Simulation summary

GaN in P63mc, recoiling N atom, wurtzite structure, bonded to 4 Ga, 192-atom cell at 0 K, kicked along [-1 0.57 0.43 0.55], 33° from pointing at a bonded neighbour, on a line that passes 1.1 Å from the Ga atom 1.6 Å ahead, one trajectory after a recoil of 17.2 eV
functional: r2SCAN molecular dynamics
kinetic energy of the primary knock-on atom at 27.06 fs: 2.06 eV
kinetic energy of the primary knock-on atom at 39.56 fs: 0.77 eV
kinetic energy of the primary knock-on atom at 58.59 fs: 1.23 eV
kinetic energy of the primary knock-on atom at 86.89 fs: 0.53 eV
kinetic energy of the primary knock-on atom at 132.47 fs: 0.13 eV
kinetic energy of the primary knock-on atom at 195.63 fs: 0.11 eV

the aqueous cleavage of the Si-O bond of Si(OH)2F-OSi(OH)3 (a cluster model of SiO2) by F⁻, 1 further explicit water, etchant at 1 mol/L, associative path
functional: LC-ωPBE-D3(BJ)/SMD//B3LYP-D4
remark: this method missed its lab check; the change with temperature is unreliable; with so few waters the barrier may be far off
decadic logarithm of the Eyring–Polanyi rate per bond in s⁻¹ at 80 °C with etchant at 1 mol dm⁻³: 2.6

beta-Ga2O3 in C2/m, N on O's site next to a vacancy of O, on the O site with 3 Ga neighbours at a mean 1.91 Å and the O site with 4 Ga neighbours at a mean 2.01 Å, net spin 1 μB at charge 0 and 0 μB at charge -1, in a metastable form at charge -1
functional: HSE06 + one-dimensional multiphonon theory
remark: one charge is never the lowest (negative U); the host also self-traps holes; other routes probably dominate; such values missed their lab check badly, and real capture can be far faster
σp (direct multiphonon, 300 K, q = -1): 1.7e-22 cm²
σp (direct multiphonon, 150 K, q = -1): 7.3e-24 cm²
σp (direct multiphonon, 450 K, q = -1): 3.8e-21 cm²
nonradiative hole capture coefficient at 300 K, direct multiphonon emission, for a centre initially in charge state -1: 1e-15 cm³/s
Ea(σp) near 300 K, q = -1 before capture: 0.17 eV

amorphous Si3N4 with NH2 and NH surface densities of 4.3 and 4.3 nm⁻², etch step (*N)2(*NH)Si(OH) + H2O(g) → (*N)(*NH)Si(OH)2 + *NH (H2O breaking the Si-N back bond (to *N)), site: Si, initial bonds: O 1.64 Å, N 1.71 Å, N 1.79 Å, N 1.86 Å, bond broken: 1.86 Å, cell area: 1.16 nm²
functional: r2SCAN+rVV10
remark: one patch of a glass that a learned potential made; one site of one small amorphous model; the surface is metastable, as it has a lower form
vacuum-aligned HOMO level of the starting slab: -4.71 eV
lowest unoccupied orbital energy of the initial slab on the absolute vacuum scale: -0.88 eV
Δμz per cell (TS − initial surface, z pointing out of the surface): 0.05 e Å
Hirshfeld partial charge on the reacting nitrogen in the transition state: -0.34 e

hafnon (hafnium(IV) silicate), La–Si defect pair (La_{Hf}–Si_{Hf}), energetically preferred configuration in each charge state
functional: HSE06
remark: the pair may not be bound; not checked against measurements
relaxation volume of the defect with charge -3, electron chemical potential at the VBM: 29.5 Å^3
relaxation volume in charge state -3 with the Fermi level at the conduction band minimum: 17.6 Å^3
strain derivative of the defect formation energy, dE_f/dε, for biaxial tension in the (001) plane, q = -3, EF at the VBM: -549 meV/%
strain sensitivity of the defect formation energy under [100] uniaxial tensile stress, signed minimum over orientations (q = -3, Fermi level at VBM): -266 meV/%
max. dE_f/dε over orientations (uniaxial stress ∥ [100], tensile ε > 0, q = -3, EF = E_VBM): -257 meV/%

substitutional Zr at the Ti site 3.8 Å below the Si/Ti-terminated Ti5Si3(0001) surface
functional: BEEF-vdW on rescaled rev-vdW-DF2 geometries
remark: the same calculation in rev-vdW-DF2 missed its lab check on pure metals
energy to replace one titanium atom with zirconium using the elemental solids as reservoirs: 0.71 eV

HfZrO4 in Pc, C on O's site next to Mg on Hf's site, polar orthorhombic phase, Hf and Zr in alternate (001) planes, charge -2, at a 3-fold site of O, C1 symmetry
functional: PBEsol at r2SCAN's lattice
C-O bond distance at the defect site: 1.492 Å

pristine copper (100) substrate, C atom (in C5MoO5; bonded to O and Mo) of reacted Mo(CO)6 (split into C5MoO5 (on Cu) and CO (on Cu)), adsorbed at a surface density of 0.99 × 10¹⁴ per cm²
functional: RPBE ΔSCF on r2SCAN+rVV10 geometries
remark: its lab check passed, but had no case like this; other products may be lower; a charge-transfer final state, so the main line may lie higher
EB(C 1s) (EF = 0, calibrated to one experimental line): 285.99 eV

layered hexagonal (held flat) GaN with Ca on 16.7% of the cation sites and Hf on 16.7% of the cation sites, clamped to the wurtzite phase's (0001) plane at +2% biaxial strain, one quasi-random Ga32Ca8Hf8N48 cell
functional: HSE06 on r2SCAN+rVV10 geometries
remark: this method missed its lab check
theoretical E_gap (counting any defect levels): 2.47 eV

bixbyite In2O3 in Ia-3, Ga on In's site next to a vacancy of In, on the In site with 6 O neighbours at a mean 2.19 Å and the In site with 6 O neighbours at a mean 2.19 Å, net spin 3 μB at charge +2 and 2 μB at charge +1
functional: HISS + one-dimensional multiphonon theory with HSE06 coupling
remark: the same atoms are lower as another defect; from an extrapolated curve; other routes probably dominate; such values missed their lab check badly, and real capture can be far faster
σn (direct multiphonon, 300 K, q = +2): 7.4e-18 cm²

hydroxylated α-Al2O3(0001) surface with 15.3 bridging OH groups per nm², Hf atom (in Cl2Hf; bonded to 2 Cl, and to 3 O of the surface) of the adsorbed product of the step O-H* + O-HfCl3* → (O)2HfCl2* + HCl (earlier: HfCl4 binds at O-H and loses Cl as HCl), adsorbed at a surface density of 0.73 × 10¹⁴ per cm²
functional: r2SCAN on r2SCAN+rVV10 geometries
remark: the product may have lower forms
Bader charge on Hf in the ground state: 2.52 e
final-state partial charge on Hf from Bader analysis, including the charge of the core hole: 2.62 e
extra electrons in the adsorbate's Bader volumes with the core hole relative to the ground state (overestimate of charge transfer): 0.55

amorphous ternary oxide containing gallium and zinc in a mole ratio of 2 to 1, Zn atom (neighbours O at 1.94, 1.94, 1.99 and 2.03 Å; nearest metal Ga at 2.93 Å), pristine structure from quench run 3
functional: HSE06 ΔSCF on r2SCAN geometries
remark: not checked against measurements; a learned potential made the glass
Zn 2p chemical shift in binding energy, referenced to the average of all Zn sites in the defect-free film: -0.30 eV

Mn solute at the Σ7(0001) twist GB in hcp Ru, dopant on Ru site, 0.75 dopant atoms/nm²
functional: LDA + Landauer transport
remark: the same calculation in r2SCAN missed its lab check on pure metals' clean boundaries; what a magnetic solute adds depends strongly on the functional; may not be converged
spin-up channel area-specific resistance: 1.25 fΩ m²
spin-resolved specific resistance (spin down): 1.29 fΩ m²

4H-carborundum in P63mc, B–Mg defect pair (B_{Si}–Mg_{Si}), Si_k–Si_k site pair, M(q = -2) = 1 μ_B, M(q = -3) = 0 μ_B, with the q = -3 state metastable
functional: HSE06 + one-dimensional multiphonon theory
remark: the pair isn't bound at some charges; from an extrapolated curve; other routes probably dominate; such values missed their lab check badly, and real capture can be far faster
σp (direct multiphonon, 300 K, q = -3): 3.6e-22 cm²
σp (direct multiphonon, 150 K, q = -3): 4.4e-22 cm²
σp (direct multiphonon, 450 K, q = -3): 6.6e-22 cm²
nonradiative hole capture coefficient at 300 K, direct multiphonon emission, for a centre initially in charge state -3: 3.3e-15 cm³/s
Ea(σp) near 300 K, q = -3 before capture: 0.02 eV

amorphous ternary oxide containing indium and zinc in a mole ratio of 1 to 1, O atom (bonded to 1 In and 3 Zn; 3.63 Å from the defect) at interstitial H (charge -1; as a hydroxyl; nearest metals Zn at 2.5 Å, Zn at 2.6 Å, Zn at 2.7 Å, In at 2.9 Å and Zn at 3.2 Å)
functional: r2SCAN
remark: such values missed their lab check; a learned potential made the glass; it may ionize in a larger cell; metals trap two of the electrons, and in HSE06 such forms are almost never as stable as charge +1
nuclear quadrupole coupling constant C_Q of ¹⁷O: 3.38 MHz
EFG asymmetry parameter η: 0.68

hydroxylated monoclinic HfO2(-111) with terminal and bridging OH densities of 2.3 and 2.3 nm⁻² respectively, band of the torsion of OH bonded to Hf (mixed with the bend of OH bonded to Hf; motion of the slab's own bonds; one mode per cell) at the reacting site after the step O-H* + O-Hf(OH)3* → (O)2Hf(OH)2* + H2O (earlier: HfCl4 binds at O-H and loses Cl as HCl, then H2O replaces the grafted group's Cl with OH, releasing HCl (three times)), A_cell = 1.3 nm²
functional: PBEsol
remark: such values missed their lab check in r2SCAN+rVV10; the product may have lower forms; less sure, as it couples to atoms that were held
harmonic vibrational wavenumber ν̃: 296 cm⁻¹

aqueous cleavage of the Ti-N bond of Ti(OOH)(OH)2-NHTi(OH)3 (a cluster model of titanium nitride in peroxide) by H2O2 (keeping its O-O bond), plus 3 explicit H2O, etchant conc. 1 M, route beginning with attachment of the incoming group to the metal
functional: LC-ωPBE-D3(BJ)/SMD//B3LYP-D4
remark: this method missed its lab check; includes the metal's uptake of water; the metal may hold too few waters; forms with a further bridge, which can be much lower, were left out
product-complex free energy at 25 °C, referenced to the free reactants: -106.0 kJ mol⁻¹

gas-phase dissociation Cu(nacnac)(C2H4) → Cu(C2H4) + nacnac, nacnac: N,N'-dimethyl-2,4-pentanediiminato
functional: B2GP-PLYP-D3(BJ)//ωB97X-D3(BJ)
remark: not checked against measurements; spin-contaminated
energy required to break the bond at T = 0 K: 5.11 eV

the reactant complex of the gas-phase insertion RuCl2(CO)3 + SiCl2 → Ru(SiCl3)Cl(CO)3, singlet
functional: r2SCAN-D4//ωB97X-D3(BJ)
remark: not checked against measurements
H − H(separated reactants) at 298 K: -126.5 kJ mol⁻¹

clean Si0.5Ge0.5(100)-p(2×2) with buckled dimers, C atom (bonded to 2 F and C, and to Si of the surface) of intact adsorbed hexafluorobutadiene, adsorbed at a surface density of 0.82 × 10¹⁴ per cm²
functional: r2SCAN ΔSCF on r2SCAN+rVV10 geometries
remark: its lab check passed, but had no case like this; one random arrangement of the alloy
C 1s BE (vs. E_vac of the adsorbate-free surface, one-point calibration to experiment): 293.51 eV

elementary step NiCl* → Ni* + Cl* on the Si-terminated NiSi2(111) surface bearing 15.6 pre-adsorbed Ni per nm², lateral cell area: 1.15 nm²
functional: rev-vdW-DF2
remark: this method puts whole depositions too far uphill
reaction energy with each species adsorbed separately: 0.61 eV

amorphous ternary oxide containing indium and zinc in a mole ratio of 1 to 2, Zn atom (bonded to 4 O; 2.01 Å from the defect) at an O vacancy (charge +2; the missing O was bonded to 4 Zn; nearest metals Zn at 2.0 Å, Zn at 2.1 Å, Zn at 2.3 Å, Zn at 2.5 Å and Zn at 3.5 Å)
functional: LAK on r2SCAN geometries
remark: such values missed their lab check; a learned potential made the glass; includes a lasting rearrangement of the glass
C_Q(⁶⁷Zn): 26.3 MHz

gas-phase ion-pair formation e⁻ + Cu(acac)(C2Me2) → Cu(acac)⁻ + MeC≡CMe⁺ + e⁻, C2Me2: 2-butyne, acac: acetylacetonato
functional: r2SCAN-D4//ωB97X-D3(BJ)
remark: not checked against measurements
thermochemical reaction threshold ΔE(0 K): 10.50 eV

short-circuited TiC(001)/BaTiO3(001)/TiC(001) heterostructure with BaTiO3 in the tetragonal P4mm phase, 17 cation layers, BaO termination, rocksalt TiC electrodes strained to the film's in-plane lattice, abrupt interfaces, single domain
functional: PBEsol in Quantum ESPRESSO on r2SCAN+rVV10 geometries
remark: not checked against measurements; the electrode is strained by up to 8.2%; carriers spilled into the film in r2SCAN+rVV10, so barriers and fields reflect a pinned band edge, not the interface
out-of-plane electric field Ez inside the film (negative if antiparallel to P): 0.7 MV/cm

alpha-cristobalite SiO2 (101) surface carrying 4.9 × 10¹⁴ single silanols/cm², band of the Si-O stretch of O bonded to B and Si (mixed with the B-O stretch of OH bonded to B and Hf; one mode per cell) at the reacting site after the step B-O-H* + HfCl4 → B-O-HfCl3* + HCl (earlier: BCl3 binds at O-H and loses Cl as HCl, then H2O replaces the grafted group's Cl with OH, releasing HCl (twice)), A_cell = 1.6 nm²
functional: PBEsol
remark: the product may have lower forms
mean length of the bonds involved in the stretch: 1.627 Å

S-decorated O vacancy near the interface of amorphous HfO2 on amorphous InGaZnO4, depth in a-HfO2 = 5.7 Å, relative to interface 1
functional: r2SCAN
remark: one site in one model; one charge is only metastable; the defect moves or rebonds away from this site; includes a wider rearrangement of the stack; the same calculation in HSE06 missed its lab check
E(+1/0) − EV, with EV of amorphous InGaZnO4: 1.57 eV

monoclinic (P21/c) HfO2 with Mg on 6.25% of the cation sites and W on 6.25% of the cation sites, stress-free, one quasi-random Hf28Mg2W2O64 cell
functional: r2SCAN+rVV10
average Bader charge of Mg: 1.77 e
average Bader charge of Hf: 2.72 e
average Bader charge of W: 3.14 e
average Bader charge of O: -1.34 e

antiferroelectric lead(II) zirconate, Ag replacing Zr (Ag_{Zr})
functional: HSE06
remark: less sure for a partly filled d or f shell; a charge may not be stable; the host's gap is unsure
acceptor level (0/-) above Ev: 0.29 eV
acceptor level (0/-) below Ec: 3.63 eV

As dangling bond (backed by one As, one Ga and one In) with added SH near the interface of Al2O3 on As-terminated In0.5Ga0.5As(001), depth 0.9 Å in the In0.5Ga0.5As, upper As-terminated (001) face against Al2O3, interface 1
functional: HSE06
remark: one site in one model; the passivant doesn't stay bonded at the defect; the defect moves or rebonds away from this site
M_tot (spin) for charge state -1: 1 Bohr magnetons
largest Hirshfeld-projected spin on any one atom, an As atom, charge state -1: 0.54 Bohr magnetons

molecular N2 interstitial defect in amorphous GaZnO (Ga/Zn = 1/2), void-adjacent site average
functional: HSE06 (relaxed in HSE06)
remark: a learned potential made the glass; not checked against measurements; a lower hop is often missed; one hop doesn't show how mobile it is
barrier height of the easiest single hop of N2 to a new site, charge state 0: 1.62 eV

aqueous [Ru(CH2N5)2(H2O)4], octahedral, singlet, ligand bound by 2 ring N; ligand, in any protonation state: 5-aminotetrazolate
functional: B3LYP-D4/C-PCM with no outer waters
r(O–H) for the most positive H: 0.972 Å
zero-point energy (ZPE): 552.1 kJ mol⁻¹
coordination number of the Ru center: 6

the gas-phase oxidative addition TaHCp2 + SiH4 → TaH2(SiH3)Cp2
functional: ωB97M-V on a saddle from the learned potential OrbMol-v2
remark: not checked against measurements; DFT didn't confirm this saddle; strong spin-orbit coupling is left out
E(TS2) − E(separated reactants), triplet path, step 2 of 2: 81.2 kJ mol⁻¹